Calculated properties

crystal, symmetry, case, method, remark, a_iso(¹⁷O) [MHz], "axial component of the ¹⁷O hyperfine tensor, (A∥ − A_iso)/2 [MHz]", nuclear quadrupole coupling constant of ¹⁷O [MHz], Voronoi atomic spin population ρ [electrons]
monoclinic HfO2, "P21/c, #14", "Ba_Hf-Nb_Hf complex, charge 0, spin 1/2, about C1 symmetry, nucleus: O with 1 O at 2.04 Å and 4 Hf at 2.13 to 2.77 Å, with the most spin", PBEsol on HSE06 geometries, this charge is never the stable one, -60.5, -76.3, -6.17, 0.476